BaMg2Sn2 (space group P4/nmm) (r2SCAN structure) was studied in PBEsol + Boltzmann transport with a constant mean free path (remark: not checked against measurements), where its three-axis-averaged transverse orbital Δρ/ρ(0) at Bℓ = 100 T nm (ℓ the mean free path) equals 5.3 %, its three-axis-averaged transverse orbital Δρ/ρ(0) at Bℓ = 1000 T nm (ℓ the mean free path) equals 130 %, its three-axis-averaged longitudinal orbital magnetoresistance at Bλ = 100 T·nm equals 1.5 % and its three-axis-averaged longitudinal orbital magnetoresistance at Bλ = 1000 T·nm equals 9.5 %.
LaIrSi-type BaPtAs (r2SCAN-relaxed structure) was studied in r²SCAN + spin-orbit coupling + Boltzmann transport with a constant mean free path (remark: not checked against measurements; without dispersion, so weakly bound layers or chains may lie too far apart), where its three-axis-averaged transverse orbital Δρ/ρ(0) at Bℓ = 100 T nm (ℓ the mean free path) equals 2.8 %, its three-axis-averaged transverse orbital Δρ/ρ(0) at Bℓ = 1000 T nm (ℓ the mean free path) equals 130 %, its three-axis-averaged longitudinal orbital magnetoresistance at Bλ = 100 T·nm equals 0.41 % and its three-axis-averaged longitudinal orbital magnetoresistance at Bλ = 1000 T·nm equals 5.5 %.
Within r²SCAN + spin-orbit coupling + Boltzmann transport with a constant mean free path, hexagonal TlBi2 (space group P6/mmm) (r2SCAN-relaxed structure) (remark: not checked against measurements; without dispersion, so weakly bound layers or chains may lie too far apart; the lattice has imaginary phonons at 295 K in one or more functionals) is found to have a three-axis-averaged transverse orbital Δρ/ρ(0) at Bℓ = 100 T nm (ℓ the mean free path) of 1.0 %, a three-axis-averaged transverse orbital Δρ/ρ(0) at Bℓ = 1000 T nm (ℓ the mean free path) of 31 %, a three-axis-averaged longitudinal orbital magnetoresistance at Bλ = 100 T·nm of 0.30 % and a three-axis-averaged longitudinal orbital magnetoresistance at Bλ = 1000 T·nm of 8.0 %.
orthorhombic SrAl2 (space group Imma) (r²SCAN meta-GGA geometry, axes labelled b, c, a from longest to shortest) was studied in HSE06 + Boltzmann transport with a constant mean free path (remark: not checked against measurements), where its three-axis-averaged transverse orbital Δρ/ρ(0) at Bℓ = 100 T nm (ℓ the mean free path) equals 2.3 %, its three-axis-averaged transverse orbital Δρ/ρ(0) at Bℓ = 1000 T nm (ℓ the mean free path) equals 100 %, its three-axis-averaged longitudinal orbital magnetoresistance at Bλ = 100 T·nm equals 0.48 % and its three-axis-averaged longitudinal orbital magnetoresistance at Bλ = 1000 T·nm equals 9.8 %.
Within HSE06 + Boltzmann transport with a constant mean free path, cubic Y3AlC (space group Pm-3m) (r2SCAN-relaxed structure) (remark: not checked against measurements; its Fermi surface is small, so slight doping could change this greatly) is found to have a three-axis-averaged transverse orbital Δρ/ρ(0) at Bℓ = 100 T nm (ℓ the mean free path) of 6.5 %, a three-axis-averaged transverse orbital Δρ/ρ(0) at Bℓ = 1000 T nm (ℓ the mean free path) of 220 %, a three-axis-averaged longitudinal orbital magnetoresistance at Bλ = 100 T·nm of 1.4 % and a three-axis-averaged longitudinal orbital magnetoresistance at Bλ = 1000 T·nm of 11 %.
Within LAK + Boltzmann transport with a constant mean free path, hexagonal ScIr3B4 (space group P63/m) (r2SCAN-relaxed structure) (remark: not checked against measurements) is found to have a three-axis-averaged transverse orbital Δρ/ρ(0) at Bℓ = 100 T nm (ℓ the mean free path) of 3.1 %, a three-axis-averaged transverse orbital Δρ/ρ(0) at Bℓ = 1000 T nm (ℓ the mean free path) of 98 %, a three-axis-averaged longitudinal orbital magnetoresistance at Bλ = 100 T·nm of 0.88 % and a three-axis-averaged longitudinal orbital magnetoresistance at Bλ = 1000 T·nm of 13 %.
Within PBEsol + Boltzmann transport with a constant mean free path, orthorhombic AuTe2Cl (space group Cmcm) (r²SCAN meta-GGA geometry, axes labelled b, c, a from longest to shortest) (remark: not checked against measurements; without dispersion, so weakly bound layers or chains may lie too far apart; its Fermi surface is small, so slight doping could change this greatly) is found to have a three-axis-averaged transverse orbital Δρ/ρ(0) at Bℓ = 100 T nm (ℓ the mean free path) of 2.6 %, a three-axis-averaged transverse orbital Δρ/ρ(0) at Bℓ = 1000 T nm (ℓ the mean free path) of 150 %, a three-axis-averaged longitudinal orbital magnetoresistance at Bλ = 100 T·nm of 1.8 % and a three-axis-averaged longitudinal orbital magnetoresistance at Bλ = 1000 T·nm of 62 %.
face-centered cubic Au (r2SCAN-relaxed structure) was studied in HSE06 + Boltzmann transport with a constant mean free path (remark: not checked against measurements), where its three-axis-averaged transverse orbital Δρ/ρ(0) at Bℓ = 100 T nm (ℓ the mean free path) equals 0.041 %, its three-axis-averaged transverse orbital Δρ/ρ(0) at Bℓ = 1000 T nm (ℓ the mean free path) equals 2.5 %, its three-axis-averaged longitudinal orbital magnetoresistance at Bλ = 100 T·nm equals 0.082 % and its three-axis-averaged longitudinal orbital magnetoresistance at Bλ = 1000 T·nm equals 5.1 %.
Within r²SCAN + Boltzmann transport with a constant mean free path, tetragonal BaNi2Ge2 (space group I4/mmm) (r2SCAN-relaxed structure) (remark: not checked against measurements) is found to have a three-axis-averaged transverse orbital Δρ/ρ(0) at Bℓ = 100 T nm (ℓ the mean free path) of 0.93 %, a three-axis-averaged transverse orbital Δρ/ρ(0) at Bℓ = 1000 T nm (ℓ the mean free path) of 25 %, a three-axis-averaged longitudinal orbital magnetoresistance at Bλ = 100 T·nm of 0.36 % and a three-axis-averaged longitudinal orbital magnetoresistance at Bλ = 1000 T·nm of 5.9 %.
Within HSE06 + Boltzmann transport with a constant mean free path, Al2Ti (space group Cmmm) (r2SCAN structure, axes a < c < b) (remark: not checked against measurements) is found to have a three-axis-averaged transverse orbital Δρ/ρ(0) at Bℓ = 100 T nm (ℓ the mean free path) of 2.3 %, a three-axis-averaged transverse orbital Δρ/ρ(0) at Bℓ = 1000 T nm (ℓ the mean free path) of 48 %, a three-axis-averaged longitudinal orbital magnetoresistance at Bλ = 100 T·nm of 1.1 % and a three-axis-averaged longitudinal orbital magnetoresistance at Bλ = 1000 T·nm of 16 %.
tetragonal TaRu (space group P4/mmm) (r2SCAN-relaxed structure) was studied in r²SCAN + Boltzmann transport with a constant mean free path (remark: not checked against measurements; the lattice has imaginary phonons at 295 K in one or more functionals), where its three-axis-averaged transverse orbital Δρ/ρ(0) at Bℓ = 100 T nm (ℓ the mean free path) equals 0.45 %, its three-axis-averaged transverse orbital Δρ/ρ(0) at Bℓ = 1000 T nm (ℓ the mean free path) equals 19 %, its three-axis-averaged longitudinal orbital magnetoresistance at Bλ = 100 T·nm equals 0.20 % and its three-axis-averaged longitudinal orbital magnetoresistance at Bλ = 1000 T·nm equals 7.2 %.
luberoite (Pt5Se4) (DFT-r2SCAN optimised structure, b_0 < a_0 < c_0) was studied in LAK + Boltzmann transport with a constant mean free path (remark: not checked against measurements), where its three-axis-averaged transverse orbital Δρ/ρ(0) at Bℓ = 100 T nm (ℓ the mean free path) equals 3.8 %, its three-axis-averaged transverse orbital Δρ/ρ(0) at Bℓ = 1000 T nm (ℓ the mean free path) equals 88 %, its three-axis-averaged longitudinal orbital magnetoresistance at Bλ = 100 T·nm equals 2.7 % and its three-axis-averaged longitudinal orbital magnetoresistance at Bλ = 1000 T·nm equals 49 %.
Within HSE06 + Boltzmann transport with a constant mean free path, orthorhombic Lu3Ni2Ge3 (space group Cmcm) (r2SCAN-relaxed structure, a < b < c) (remark: not checked against measurements) is found to have a three-axis-averaged transverse orbital Δρ/ρ(0) at Bℓ = 100 T nm (ℓ the mean free path) of 1.0 %, a three-axis-averaged transverse orbital Δρ/ρ(0) at Bℓ = 1000 T nm (ℓ the mean free path) of 28 %, a three-axis-averaged longitudinal orbital magnetoresistance at Bλ = 100 T·nm of 0.22 % and a three-axis-averaged longitudinal orbital magnetoresistance at Bλ = 1000 T·nm of 4.5 %.
Within PBEsol + Boltzmann transport with a constant mean free path, orthorhombic NbIrSi (space group Pnma) (DFT-r2SCAN optimised structure, b_0 < a_0 < c_0) (remark: not checked against measurements) is found to have a three-axis-averaged transverse orbital Δρ/ρ(0) at Bℓ = 100 T nm (ℓ the mean free path) of 2.0 %, a three-axis-averaged transverse orbital Δρ/ρ(0) at Bℓ = 1000 T nm (ℓ the mean free path) of 71 %, a three-axis-averaged longitudinal orbital magnetoresistance at Bλ = 100 T·nm of 0.82 % and a three-axis-averaged longitudinal orbital magnetoresistance at Bλ = 1000 T·nm of 18 %.
Within LAK + Boltzmann transport with a constant mean free path, orthorhombic Li2Rh3B2 (space group Pbam) (r2SCAN-relaxed structure, c < a < b) (remark: not checked against measurements) is found to have a three-axis-averaged transverse orbital Δρ/ρ(0) at Bℓ = 100 T nm (ℓ the mean free path) of 1.3 %, a three-axis-averaged transverse orbital Δρ/ρ(0) at Bℓ = 1000 T nm (ℓ the mean free path) of 34 %, a three-axis-averaged longitudinal orbital magnetoresistance at Bλ = 100 T·nm of 0.35 % and a three-axis-averaged longitudinal orbital magnetoresistance at Bλ = 1000 T·nm of 8.6 %.
Within HSE06 + Boltzmann transport with a constant mean free path, ZrReSi (space group P-62m) (r2SCAN structure) (remark: not checked against measurements) is found to have a three-axis-averaged transverse orbital Δρ/ρ(0) at Bℓ = 100 T nm (ℓ the mean free path) of 0.94 %, a three-axis-averaged transverse orbital Δρ/ρ(0) at Bℓ = 1000 T nm (ℓ the mean free path) of 29 %, a three-axis-averaged longitudinal orbital magnetoresistance at Bλ = 100 T·nm of 0.56 % and a three-axis-averaged longitudinal orbital magnetoresistance at Bλ = 1000 T·nm of 9.4 %.
Within r²SCAN + Boltzmann transport with a constant mean free path, ZrCuSn (space group Pnma) (r2SCAN structure, axes b < a < c) (remark: not checked against measurements) is found to have a three-axis-averaged transverse orbital Δρ/ρ(0) at Bℓ = 100 T nm (ℓ the mean free path) of 1.3 %, a three-axis-averaged transverse orbital Δρ/ρ(0) at Bℓ = 1000 T nm (ℓ the mean free path) of 40 %, a three-axis-averaged longitudinal orbital magnetoresistance at Bλ = 100 T·nm of 0.75 % and a three-axis-averaged longitudinal orbital magnetoresistance at Bλ = 1000 T·nm of 22 %.
tetragonal Lu2MgGe2 (space group P4/mbm) (r2SCAN-relaxed structure) was studied in PBEsol + Boltzmann transport with a constant mean free path (remark: not checked against measurements), where its three-axis-averaged transverse orbital Δρ/ρ(0) at Bℓ = 100 T nm (ℓ the mean free path) equals 2.1 %, its three-axis-averaged transverse orbital Δρ/ρ(0) at Bℓ = 1000 T nm (ℓ the mean free path) equals 58 %, its three-axis-averaged longitudinal orbital magnetoresistance at Bλ = 100 T·nm equals 1.2 % and its three-axis-averaged longitudinal orbital magnetoresistance at Bλ = 1000 T·nm equals 22 %.
Within LAK + Boltzmann transport with a constant mean free path, tetragonal PtPb3Bi (space group P42/mnm) (r2SCAN-relaxed structure) (remark: not checked against measurements; without dispersion, so weakly bound layers or chains may lie too far apart) is found to have a three-axis-averaged transverse orbital Δρ/ρ(0) at Bℓ = 100 T nm (ℓ the mean free path) of 6.0 %, a three-axis-averaged transverse orbital Δρ/ρ(0) at Bℓ = 1000 T nm (ℓ the mean free path) of 100 %, a three-axis-averaged longitudinal orbital magnetoresistance at Bλ = 100 T·nm of 2.9 % and a three-axis-averaged longitudinal orbital magnetoresistance at Bλ = 1000 T·nm of 36 %.
hexagonal Mg3Au (space group P63/mmc) (r2SCAN-relaxed structure) was studied in LAK + Boltzmann transport with a constant mean free path (remark: not checked against measurements), where its three-axis-averaged transverse orbital Δρ/ρ(0) at Bℓ = 100 T nm (ℓ the mean free path) equals 1.8 %, its three-axis-averaged transverse orbital Δρ/ρ(0) at Bℓ = 1000 T nm (ℓ the mean free path) equals 39 %, its three-axis-averaged longitudinal orbital magnetoresistance at Bλ = 100 T·nm equals 0.79 % and its three-axis-averaged longitudinal orbital magnetoresistance at Bλ = 1000 T·nm equals 12 %.
Within HSE06 + Boltzmann transport with a constant mean free path, C15b AuBe5 (r2SCAN-relaxed structure) (remark: not checked against measurements) is found to have a three-axis-averaged transverse orbital Δρ/ρ(0) at Bℓ = 100 T nm (ℓ the mean free path) of 0.30 %, a three-axis-averaged transverse orbital Δρ/ρ(0) at Bℓ = 1000 T nm (ℓ the mean free path) of 17 %, a three-axis-averaged longitudinal orbital magnetoresistance at Bλ = 100 T·nm of 0.27 % and a three-axis-averaged longitudinal orbital magnetoresistance at Bλ = 1000 T·nm of 8.6 %.
Within HSE06 + Boltzmann transport with a constant mean free path, cubic Mg4Rh7As6 (space group Im-3m) (r2SCAN-relaxed structure) (remark: not checked against measurements) is found to have a three-axis-averaged transverse orbital Δρ/ρ(0) at Bℓ = 100 T nm (ℓ the mean free path) of 1.8 %, a three-axis-averaged transverse orbital Δρ/ρ(0) at Bℓ = 1000 T nm (ℓ the mean free path) of 36 %, a three-axis-averaged longitudinal orbital magnetoresistance at Bλ = 100 T·nm of 0.78 % and a three-axis-averaged longitudinal orbital magnetoresistance at Bλ = 1000 T·nm of 16 %.
cubic Ca6Ag16N (space group Im-3m) (r2SCAN-relaxed structure) was studied in LAK + Boltzmann transport with a constant mean free path (remark: not checked against measurements), where its three-axis-averaged transverse orbital Δρ/ρ(0) at Bℓ = 100 T nm (ℓ the mean free path) equals 11 %, its three-axis-averaged transverse orbital Δρ/ρ(0) at Bℓ = 1000 T nm (ℓ the mean free path) equals 130 %, its three-axis-averaged longitudinal orbital magnetoresistance at Bλ = 100 T·nm equals 7.2 % and its three-axis-averaged longitudinal orbital magnetoresistance at Bλ = 1000 T·nm equals 61 %.
Within LAK + Boltzmann transport with a constant mean free path, Zr2TlC MAX phase (r2SCAN-relaxed structure) (remark: not checked against measurements) is found to have a three-axis-averaged transverse orbital Δρ/ρ(0) at Bℓ = 100 T nm (ℓ the mean free path) of 2.2 %, a three-axis-averaged transverse orbital Δρ/ρ(0) at Bℓ = 1000 T nm (ℓ the mean free path) of 43 %, a three-axis-averaged longitudinal orbital magnetoresistance at Bλ = 100 T·nm of 0.47 % and a three-axis-averaged longitudinal orbital magnetoresistance at Bλ = 1000 T·nm of 7.1 %.
Within PBEsol + Boltzmann transport with a constant mean free path, tetragonal ZrNi4P2 (space group P42/mnm) (r2SCAN-relaxed structure) (remark: not checked against measurements) is found to have a three-axis-averaged transverse orbital Δρ/ρ(0) at Bℓ = 100 T nm (ℓ the mean free path) of 1.8 %, a three-axis-averaged transverse orbital Δρ/ρ(0) at Bℓ = 1000 T nm (ℓ the mean free path) of 44 %, a three-axis-averaged longitudinal orbital magnetoresistance at Bλ = 100 T·nm of 0.72 % and a three-axis-averaged longitudinal orbital magnetoresistance at Bλ = 1000 T·nm of 14 %.
Within LAK + Boltzmann transport with a constant mean free path, LuNiB4 (space group Pbam) (r2SCAN structure, axes c < a < b) (remark: not checked against measurements) is found to have a three-axis-averaged transverse orbital Δρ/ρ(0) at Bℓ = 100 T nm (ℓ the mean free path) of 2.2 %, a three-axis-averaged transverse orbital Δρ/ρ(0) at Bℓ = 1000 T nm (ℓ the mean free path) of 54 %, a three-axis-averaged longitudinal orbital magnetoresistance at Bλ = 100 T·nm of 1.3 % and a three-axis-averaged longitudinal orbital magnetoresistance at Bλ = 1000 T·nm of 22 %.
Within PBEsol + Boltzmann transport with a constant mean free path, tetragonal SrCd2Ga2 (space group I4/mmm) (r2SCAN-relaxed structure) (remark: not checked against measurements) is found to have a three-axis-averaged transverse orbital Δρ/ρ(0) at Bℓ = 100 T nm (ℓ the mean free path) of 0.98 %, a three-axis-averaged transverse orbital Δρ/ρ(0) at Bℓ = 1000 T nm (ℓ the mean free path) of 30 %, a three-axis-averaged longitudinal orbital magnetoresistance at Bλ = 100 T·nm of 0.30 % and a three-axis-averaged longitudinal orbital magnetoresistance at Bλ = 1000 T·nm of 8.7 %.
L12 NbZn3 (space group Pm-3m) (r2SCAN-relaxed structure) was studied in LAK + Boltzmann transport with a constant mean free path (remark: not checked against measurements), where its three-axis-averaged transverse orbital Δρ/ρ(0) at Bℓ = 100 T nm (ℓ the mean free path) equals 0.68 %, its three-axis-averaged transverse orbital Δρ/ρ(0) at Bℓ = 1000 T nm (ℓ the mean free path) equals 23 %, its three-axis-averaged longitudinal orbital magnetoresistance at Bλ = 100 T·nm equals 0.23 % and its three-axis-averaged longitudinal orbital magnetoresistance at Bλ = 1000 T·nm equals 5.4 %.
LaNiBN (space group P4/nmm) (r2SCAN structure) was studied in HSE06 + Boltzmann transport with a constant mean free path (remark: not checked against measurements), where its three-axis-averaged transverse orbital Δρ/ρ(0) at Bℓ = 100 T nm (ℓ the mean free path) equals 1.6 %, its three-axis-averaged transverse orbital Δρ/ρ(0) at Bℓ = 1000 T nm (ℓ the mean free path) equals 32 %, its three-axis-averaged longitudinal orbital magnetoresistance at Bλ = 100 T·nm equals 0.70 % and its three-axis-averaged longitudinal orbital magnetoresistance at Bλ = 1000 T·nm equals 13 %.
Zr5ZnSn3 (space group P63/mcm) (r2SCAN structure) was studied in PBEsol + Boltzmann transport with a constant mean free path (remark: not checked against measurements), where its three-axis-averaged transverse orbital Δρ/ρ(0) at Bℓ = 100 T nm (ℓ the mean free path) equals 3.1 %, its three-axis-averaged transverse orbital Δρ/ρ(0) at Bℓ = 1000 T nm (ℓ the mean free path) equals 71 %, its three-axis-averaged longitudinal orbital magnetoresistance at Bλ = 100 T·nm equals 1.8 % and its three-axis-averaged longitudinal orbital magnetoresistance at Bλ = 1000 T·nm equals 31 %.
hexagonal SrNi2Al9 (space group P6/mmm) (r2SCAN-relaxed structure) was studied in r²SCAN + Boltzmann transport with a constant mean free path (remark: not checked against measurements), where its three-axis-averaged transverse orbital Δρ/ρ(0) at Bℓ = 100 T nm (ℓ the mean free path) equals 2.0 %, its three-axis-averaged transverse orbital Δρ/ρ(0) at Bℓ = 1000 T nm (ℓ the mean free path) equals 53 %, its three-axis-averaged longitudinal orbital magnetoresistance at Bλ = 100 T·nm equals 0.81 % and its three-axis-averaged longitudinal orbital magnetoresistance at Bλ = 1000 T·nm equals 16 %.
Heusler LiPd2Ge (space group Fm-3m) (r2SCAN-relaxed structure) was studied in r²SCAN + Boltzmann transport with a constant mean free path (remark: not checked against measurements; the lattice has imaginary phonons at 295 K in one or more functionals), where its three-axis-averaged transverse orbital Δρ/ρ(0) at Bℓ = 100 T nm (ℓ the mean free path) equals 0.52 %, its three-axis-averaged transverse orbital Δρ/ρ(0) at Bℓ = 1000 T nm (ℓ the mean free path) equals 18 %, its three-axis-averaged longitudinal orbital magnetoresistance at Bλ = 100 T·nm equals 0.10 % and its three-axis-averaged longitudinal orbital magnetoresistance at Bλ = 1000 T·nm equals 3.7 %.